DFT results

Task: estimate the B3LYP result for InSbF$_6$ [C2/m, no. 12] (+1.5% uniaxial strain parallel to [100]).
Answer: theoretical E$_g$ 4.54 eV

Q: What does AM05 give for Co$_4$PtPd$_2$Ni$_3$ [P4mm, no. 99]?
A: The near-Fermi-level density of states (DOS, window half-width ≈ 0.2 eV) is 1.341 states/eV per atom, the electron spin polarization in an energy window around E$_F$ is -70.68 % and the largest single-site spin moment (m$_{max}$) is 1.822 Bohr magnetons.

Task: estimate the r2SCAN result for Hg3STe2 [C2] (C2 order with 48% unlike pairs).
Answer: electron band mass 0.60 m₀

Q: What does PET-OMAD-S (machine-learned potential) give for BaYPt$_4$ [F-43m, no. 216]?
A: The enthalpy of formation is -0.82 eV atom⁻¹.

Q: What does MACE-MPA-0 (machine-learned potential) give for ScNb3Co8 [R3m]?
A: The elastic stiffness constant C$_{44}$ is 60.13 GPa, the Hill-averaged Poisson ratio is 0.351, the longitudinal acoustic velocity (polycrystalline average) is 5.750 km/s, the v$_t$ (polycrystal) is 2.752 km/s and the Debye temperature from elastic constants is 391.9 K.

Q: What does PBEsol give for Nb$_2$VMn$_3$ [P6$_3$/mmc, no. 194] (moments aligned in the same direction) (remark: doubtful)?
A: The largest single-site spin moment (m$_{max}$) is 0.364 Bohr magnetons.

Q: What does HSE06 give for Co$_3$PtCu$_2$ [Amm2, no. 38] (keeping the Co$_3$NiCu$_2$ lattice)?
A: The net spin moment is 1.05 Bohr magnetons per atom.

Q: What does LAK give for Hg2SnS2Te [I4/mmm] (at 4.5 GPa)?
A: The near-Fermi-level density of states (DOS, window half-width ≈ 0.2 eV) is 0.262 states/eV per atom.

Q: What does PBEsol give for TaV2Nb2Si10 [I4/mmm]?
A: The enthalpy of formation is -0.52 eV atom⁻¹.

Task: estimate the PBEsol result for Ge$_2$TeS$_3$ [C2, no. 5] (+0.5% uniaxial strain parallel to [010]) (remark: doubtful).
Answer: hole conductivity effective mass (directional harmonic mean) 1.124 m₀

Task: estimate the HSE06 result for Ag7Mg [Fmmm].
Answer: near-Fermi-level density of states (DOS, window half-width ≈ 0.2 eV) 0.250 states/eV per atom

Q: What does PET-OMat-S (machine-learned potential) give for Cu$_2$ZnSiS$_3$Te [Amm2, no. 38] (Cm ordering, 42% unlike pairs)?
A: The polycrystalline shear modulus in the Voigt-Reuss-Hill approximation is 30.15 GPa, the Young's modulus (Voigt–Reuss–Hill average) is 78.80 GPa, the maximum phonon frequency at Γ (simulation cell) is 463.6 1/cm, the total energy with respect to the Cm configuration with 50% unlike-atom pairs is 9.397 meV/atom, the Hill-averaged Poisson ratio is 0.307 and the longitudinal acoustic velocity (polycrystalline average) is 4.879 km/s.

Q: What does LDA give for InGaSSe [R3m, no. 160]?
A: The average volume per atom is 24.2 A^3/atom.

Task: estimate the PET-OMat-S (machine-learned potential) result for MnVO$_4$ [Cmmm, no. 65].
Answer: average volume per atom 10.0 A^3/atom

Task: estimate the PET-OMat-S (machine-learned potential) result for MoMg6 [Fm-3m].
Answer: average volume per atom 22.0 A^3/atom

Task: estimate the PBEsol result for Cr$_2$PdS$_6$ [P-31m, no. 162] (at a pressure of 2 GPa).
Answer: a-axis length 5.792 Å, c lattice constant 4.888 Å, density 4.710 g cm⁻³, average nearest-neighbor distance 2.320 Å and ⟨d$_{NN}$⟩ (S site, 3-fold coordination) 2.339 Å